Computed values

MACE-MPA-0 (machine-learned potential) run on Cu3 Ni8 (C2/m) finished: lowest optical-branch frequency at the BZ center (negative for an imaginary mode) = 99.18 cm^-1
PBEsol run on Ge1 Mn2 (P-62m) finished: lowest optical-branch frequency at the BZ center (negative for an imaginary mode) = 121.4 cm^-1